Task: estimate the r2SCAN meta-GGA result for monoclinic Cu₂CoLa₆ (P2₁/c, monoclinic).
Answer: ⟨V_Bader⟩(La) 30.8 Å3, ⟨V_Bader⟩(Co) 22.8 Å3 and ⟨V_Bader⟩(Cu) 30.5 Å3

Task: estimate the r2SCAN+U+rVV10 result for trigonal VSnInCl₆ (P312, trigonal).
Answer: ⟨V_Bader⟩(In) 30.8 Å3, ⟨V_Bader⟩(Sn) 22.2 Å3, ⟨V_Bader⟩(V) 9.5 Å3 and ⟨V_Bader⟩(Cl) 32.0 Å3

Q: What does r2SCAN meta-GGA give for Sc2Zr4C3S3 (C2/c)?
A: The ⟨V_Bader⟩(Sc) is 9.8 Å3, the ⟨V_Bader⟩(Zr) is 12.7 Å3, the ⟨V_Bader⟩(C) is 16.1 Å3 and the ⟨V_Bader⟩(S) is 22.1 Å3.

Q: What does r2SCAN meta-GGA give for hexagonal PbCuGd (P6₃mc, hexagonal)?
A: The ⟨V_Bader⟩(Gd) is 19.0 Å3, the ⟨V_Bader⟩(Cu) is 18.6 Å3 and the ⟨V_Bader⟩(Pb) is 30.9 Å3.

Task: estimate the r2SCAN+U result for rhombohedral MnMgLi₂Br₆ (R3, rhombohedral).
Answer: ⟨V_Bader⟩(Li) 3.9 Å3, ⟨V_Bader⟩(Mg) 6.1 Å3, ⟨V_Bader⟩(Mn) 12.5 Å3 and ⟨V_Bader⟩(Br) 36.3 Å3

Task: estimate the r2SCAN+rVV10 result for orthorhombic ZrCs₂Te₃ (Cmcm, orthorhombic).
Answer: ⟨V_Bader⟩(Cs) 41.9 Å3, ⟨V_Bader⟩(Zr) 16.7 Å3 and ⟨V_Bader⟩(Te) 54.8 Å3

Task: estimate the r2SCAN meta-GGA result for tetragonal Au₂Pd₅Mg (I4/mmm, tetragonal).
Answer: ⟨V_Bader⟩(Mg) 5.4 Å3, ⟨V_Bader⟩(Pd) 16.3 Å3 and ⟨V_Bader⟩(Au) 19.0 Å3

Q: What does r2SCAN meta-GGA give for monoclinic Pd₂La₂Ca₃ (C2/m, monoclinic)?
A: The ⟨V_Bader⟩(Ca) is 19.0 Å3, the ⟨V_Bader⟩(La) is 39.3 Å3 and the ⟨V_Bader⟩(Pd) is 42.2 Å3.

Q: What does r2SCAN meta-GGA give for La11Co4Ge6 (C2/m)?
A: The ⟨V_Bader⟩(La) is 25.7 Å3, the ⟨V_Bader⟩(Co) is 19.2 Å3 and the ⟨V_Bader⟩(Ge) is 33.1 Å3.

Task: estimate the r2SCAN meta-GGA result for tetragonal Al₃Zn₄AgCa₂ (P4̄m2, tetragonal).
Answer: ⟨V_Bader⟩(Ca) 14.7 Å3, ⟨V_Bader⟩(Ag) 23.6 Å3, ⟨V_Bader⟩(Zn) 23.2 Å3 and ⟨V_Bader⟩(Al) 16.5 Å3

Q: What does r2SCAN meta-GGA give for tetragonal Al₂Pd (I4/mmm, tetragonal)?
A: The ⟨V_Bader⟩(Pd) is 24.3 Å3 and the ⟨V_Bader⟩(Al) is 10.2 Å3.

Q: What does r2SCAN meta-GGA give for hexagonal Ni₃MgGe₂ (P6₃/mmc, hexagonal)?
A: The ⟨V_Bader⟩(Mg) is 5.4 Å3, the ⟨V_Bader⟩(Ni) is 13.6 Å3 and the ⟨V_Bader⟩(Ge) is 16.1 Å3.

Task: estimate the r2SCAN meta-GGA result for monoclinic Ga₅Cu₂Y₄ (P2/m, monoclinic).
Answer: ⟨V_Bader⟩(Y) 16.3 Å3, ⟨V_Bader⟩(Cu) 19.6 Å3 and ⟨V_Bader⟩(Ga) 24.5 Å3

Task: estimate the r2SCAN+rVV10 result for LiInSn2Cl6 (R3).
Answer: ⟨V_Bader⟩(Li) 3.8 Å3, ⟨V_Bader⟩(In) 33.0 Å3, ⟨V_Bader⟩(Sn) 23.7 Å3 and ⟨V_Bader⟩(Cl) 32.6 Å3

Q: What does r2SCAN meta-GGA give for orthorhombic Al₃ZnPd (Cmce, orthorhombic)?
A: The ⟨V_Bader⟩(Pd) is 30.0 Å3, the ⟨V_Bader⟩(Zn) is 16.7 Å3 and the ⟨V_Bader⟩(Al) is 11.0 Å3.

Task: estimate the r2SCAN+U result for triclinic MnTlLi₂Cl₈ (P1̄, triclinic).
Answer: ⟨V_Bader⟩(Li) 3.9 Å3, ⟨V_Bader⟩(Tl) 18.0 Å3, ⟨V_Bader⟩(Mn) 9.8 Å3 and ⟨V_Bader⟩(Cl) 30.8 Å3

Task: estimate the r2SCAN+rVV10 result for monoclinic K₆OBr₂Cl₂ (C2/m, monoclinic).
Answer: ⟨V_Bader⟩(K) 21.9 Å3, ⟨V_Bader⟩(O) 23.6 Å3, ⟨V_Bader⟩(Br) 47.2 Å3 and ⟨V_Bader⟩(Cl) 38.1 Å3

Task: estimate the r2SCAN meta-GGA result for orthorhombic BeNa₂S₂ (Ibam, orthorhombic).
Answer: ⟨V_Bader⟩(Na) 9.4 Å3, ⟨V_Bader⟩(Be) 2.0 Å3 and ⟨V_Bader⟩(S) 35.4 Å3

Q: What does r2SCAN meta-GGA give for hexagonal Ga₂CrHf₆ (P6̄2m, hexagonal)?
A: The ⟨V_Bader⟩(Hf) is 18.1 Å3, the ⟨V_Bader⟩(Cr) is 20.8 Å3 and the ⟨V_Bader⟩(Ga) is 23.7 Å3.

Task: estimate the r2SCAN meta-GGA result for Y3Ag4MnS8 (C2/m).
Answer: ⟨V_Bader⟩(Ag) 19.4 Å3, ⟨V_Bader⟩(Y) 14.3 Å3, ⟨V_Bader⟩(Mn) 11.4 Å3 and ⟨V_Bader⟩(S) 25.4 Å3

Task: estimate the r2SCAN meta-GGA result for tetragonal Sn₂WTi₅ (I4/mmm, tetragonal).
Answer: ⟨V_Bader⟩(Ti) 12.6 Å3, ⟨V_Bader⟩(W) 26.9 Å3 and ⟨V_Bader⟩(Sn) 25.4 Å3

Q: What does r2SCAN meta-GGA give for tetragonal Al₂Cu₂Ba (I4/mmm, tetragonal)?
A: The ⟨V_Bader⟩(Ba) is 27.3 Å3, the ⟨V_Bader⟩(Cu) is 27.6 Å3 and the ⟨V_Bader⟩(Al) is 12.7 Å3.

Task: estimate the r2SCAN+rVV10 result for triclinic C₁₆H₁₄FeN₂O₄S (P1̄, triclinic).
Answer: ⟨V_Bader⟩(N) 12.8 Å3, ⟨V_Bader⟩(H) 6.2 Å3, ⟨V_Bader⟩(Fe) 8.3 Å3, ⟨V_Bader⟩(C) 9.8 Å3, ⟨V_Bader⟩(O) 17.9 Å3 and ⟨V_Bader⟩(S) 27.6 Å3

Q: What does r2SCAN meta-GGA give for ScRh4Ge6 (I-42m)?
A: The ⟨V_Bader⟩(Sc) is 11.9 Å3, the ⟨V_Bader⟩(Rh) is 18.2 Å3 and the ⟨V_Bader⟩(Ge) is 17.2 Å3.

Task: estimate the r2SCAN+rVV10 result for Ga2I3 (P21/c).
Answer: ⟨V_Bader⟩(Ga) 21.8 Å3 and ⟨V_Bader⟩(I) 46.7 Å3

Q: What does r2SCAN meta-GGA give for tetragonal SnIr₄Y₂Ge₃ (P4̄m2, tetragonal)?
A: The ⟨V_Bader⟩(Y) is 15.2 Å3, the ⟨V_Bader⟩(Ir) is 23.0 Å3, the ⟨V_Bader⟩(Sn) is 17.2 Å3 and the ⟨V_Bader⟩(Ge) is 14.9 Å3.

Q: What does r2SCAN meta-GGA give for orthorhombic ordered Pd₂Sn₀.₅Si₀.₅ (Pnma, orthorhombic)?
A: The ⟨V_Bader⟩(Pd) is 16.8 Å3, the ⟨V_Bader⟩(Sn) is 16.8 Å3 and the ⟨V_Bader⟩(Si) is 10.2 Å3.

Task: estimate the r2SCAN+rVV10 result for monoclinic La₆Sb₅Te (C2/m, monoclinic).
Answer: ⟨V_Bader⟩(La) 24.5 Å3, ⟨V_Bader⟩(Sb) 44.9 Å3 and ⟨V_Bader⟩(Te) 43.8 Å3

Q: What does r2SCAN meta-GGA give for tetragonal NiCrV₂ (P4/mmm, tetragonal)?
A: The ⟨V_Bader⟩(V) is 10.8 Å3, the ⟨V_Bader⟩(Cr) is 13.3 Å3 and the ⟨V_Bader⟩(Ni) is 14.9 Å3.

Q: What does r2SCAN meta-GGA give for monoclinic Zn₄AuCu (C2/m, monoclinic)?
A: The ⟨V_Bader⟩(Cu) is 14.0 Å3, the ⟨V_Bader⟩(Au) is 21.8 Å3 and the ⟨V_Bader⟩(Zn) is 13.8 Å3.

Task: estimate the r2SCAN+rVV10 result for Zr2SiAsSe2 (P-4m2).
Answer: ⟨V_Bader⟩(Zr) 13.5 Å3, ⟨V_Bader⟩(Si) 17.2 Å3, ⟨V_Bader⟩(As) 20.3 Å3 and ⟨V_Bader⟩(Se) 24.5 Å3

Q: What does r2SCAN+rVV10 give for RbInSnCl6 (P312)?
A: The ⟨V_Bader⟩(Rb) is 29.0 Å3, the ⟨V_Bader⟩(In) is 13.6 Å3, the ⟨V_Bader⟩(Sn) is 22.9 Å3 and the ⟨V_Bader⟩(Cl) is 34.9 Å3.